Task: estimate the LAK on r2SCAN geometries result for an O atom (bonded to 4 In; 3.56 Å from the defect) at an O vacancy (charge +2; the missing O was bonded to 3 In; nearest metals In at 2.0 Å, In at 2.0 Å, In at 2.2 Å, In at 3.4 Å and In at 3.4 Å) in amorphous In-Zn oxide (In:Zn = 2:1) (remark: such values missed their lab check; a learned potential made the glass; the sign means little, as η is near 1).
Answer: ¹⁷O NMR quadrupolar coupling parameter C_Q 1.40 MHz

Task: estimate the HSE06 on r2SCAN geometries result for an O atom (bonded to 2 Ga and 1 Zn at 1.87 to 1.95 Å) in amorphous Ga-Zn-O with Ga:Zn = 1:1 (defect-free quenched configuration #7) (remark: such values missed their lab check; a learned potential made the glass).
Answer: ¹⁷O NMR quadrupolar coupling parameter C_Q 5.62 MHz

Task: estimate the HSE06 on r2SCAN geometries result for an O atom (bonded to 2 In and 2 Ga at 1.86 to 2.32 Å) in amorphous In-Ga-O with In:Ga = 1:2 (defect-free quenched configuration #5) (remark: such values missed their lab check; a learned potential made the glass).
Answer: ¹⁷O NMR quadrupolar coupling parameter C_Q 2.18 MHz

Q: What does LAK on r2SCAN geometries give for an O atom (bonded to 1 Ga and 3 Zn; to 1 Ga and 2 Zn without the defect; 3.51 Å from the defect) at interstitial H (charge -1; as a hydroxyl; nearest metals Zn at 2.4 Å, Zn at 2.5 Å, Zn at 2.6 Å, Zn at 2.6 Å and Ga at 3.2 Å) in amorphous Ga-Zn-O with Ga:Zn = 1:2 (remark: such values missed their lab check; a learned potential made the glass; metals trap two of the electrons, and in HSE06 such forms are almost never as stable as charge +1; includes a lasting rearrangement of the glass)?
A: The ¹⁷O NMR quadrupolar coupling parameter C_Q is -2.29 MHz.

Task: estimate the LAK on r2SCAN geometries result for an O atom (bonded to 1 In, 2 Ga and 1 Zn; 3.87 Å from the defect) at an O vacancy (charge +2; the missing O was bonded to 3 Ga; nearest metals Ga at 2.3 Å, Ga at 2.3 Å, Ga at 2.9 Å, Zn at 3.0 Å and Ga at 3.0 Å) in a-InGaZnO (In:Ga:Zn = 1:4:1) (remark: such values missed their lab check; a learned potential made the glass; includes a lasting rearrangement of the glass).
Answer: ¹⁷O NMR quadrupolar coupling parameter C_Q -2.47 MHz

Q: What does HSE06 on r2SCAN geometries give for an O atom (bonded to 1 In and 2 Ga at 1.88 to 2.08 Å) in amorphous In-Ga-Zn oxide (In:Ga:Zn = 2:3:1) (defect-free, quenched sample 8) (remark: such values missed their lab check; a learned potential made the glass)?
A: The ¹⁷O NMR quadrupolar coupling parameter C_Q is 3.56 MHz.

Q: What does HSE06 on r2SCAN geometries give for an O atom (bonded to 4 Zn; 2.97 Å from the defect) at an O vacancy holding one H (charge +1; as H on metal; the missing O was bonded to 4 Zn; nearest metals Zn at 1.9 Å, Zn at 2.0 Å, Zn at 2.1 Å, Zn at 2.7 Å and Zn at 3.4 Å) in amorphous In-Zn-O with In:Zn = 1:3 (remark: such values missed their lab check; a learned potential made the glass)?
A: The ¹⁷O NMR quadrupolar coupling parameter C_Q is -2.79 MHz.

Q: What does LAK on r2SCAN geometries give for an O atom (bonded to 3 Ga; 3.18 Å from the defect) at an O vacancy (charge +2; the missing O was bonded to 3 Ga; nearest metals Ga at 1.6 Å, Ga at 2.4 Å, Ga at 3.1 Å, In at 3.3 Å and Ga at 3.6 Å) in amorphous In-Ga oxide (In:Ga = 1:5) (remark: such values missed their lab check; a learned potential made the glass; includes a lasting rearrangement of the glass)?
A: The ¹⁷O NMR quadrupolar coupling parameter C_Q is 5.29 MHz.

Task: estimate the HSE06 on r2SCAN geometries result for an O atom (bonded to 3 In at 2.06 to 2.12 Å) in a-InGaZnO (In:Ga:Zn = 3:2:1) (defect-free quenched configuration #6) (remark: such values missed their lab check; a learned potential made the glass).
Answer: ¹⁷O NMR quadrupolar coupling parameter C_Q 4.49 MHz

Q: What does r2SCAN give for an O atom (bonded to 1 Ga and 3 Zn; 3.17 Å from the defect) at interstitial H (charge -1; as a hydroxyl; nearest metals Zn at 2.6 Å, Zn at 2.6 Å, Zn at 2.6 Å, Ga at 2.6 Å and Zn at 2.8 Å) in a-InGaZnO (In:Ga:Zn = 1:3:6) (remark: such values missed their lab check; a learned potential made the glass; it may ionize in a larger cell; metals trap two of the electrons, and in HSE06 such forms are almost never as stable as charge +1; includes a lasting rearrangement of the glass)?
A: The ¹⁷O NMR quadrupolar coupling parameter C_Q is -2.63 MHz and the electric field gradient asymmetry parameter is 0.74.

Q: What does HSE06 on r2SCAN geometries give for an O atom (bonded to 2 Ga and 1 Zn; 2.94 Å from the defect) at interstitial H (charge -1; as a hydroxyl; nearest metals Ga at 2.4 Å, Zn at 2.5 Å, Ga at 2.7 Å, Zn at 2.8 Å and Ga at 2.9 Å) in amorphous Ga-Zn-O with Ga:Zn = 2:1 (remark: such values missed their lab check; a learned potential made the glass; metals trap two of the electrons; includes a lasting rearrangement of the glass)?
A: The ¹⁷O NMR quadrupolar coupling parameter C_Q is 5.00 MHz.

Q: What does r2SCAN give for an O atom (bonded to 4 In; 3.43 Å from the defect) at an O vacancy holding one H (charge +1; as H on metal; the missing O was bonded to 3 In; nearest metals In at 1.9 Å, In at 2.0 Å, In at 2.1 Å, In at 3.6 Å and In at 3.7 Å) in amorphous In-Zn-O with In:Zn = 5:1 (remark: such values missed their lab check; a learned potential made the glass)?
A: The ¹⁷O NMR quadrupolar coupling parameter C_Q is -1.54 MHz and the electric field gradient asymmetry parameter is 0.19.